ErZnF₅ (space group Immm)
functional: DFT (PBEsol)
formation energy from the elements: -3.35 eV/atom

BiSn2Se2I3 (space group P21/c)
functional: r2SCAN+rVV10
formation energy from the elements: -0.48 eV/atom

Ba2ZnO2Br2 (space group I4/mmm)
functional: r2SCAN meta-GGA
formation energy from the elements: -2.36 eV/atom

Ho₆Hf₂N₇ (space group Fm-3m)
functional: r2SCAN meta-GGA
formation energy from the elements: -1.81 eV/atom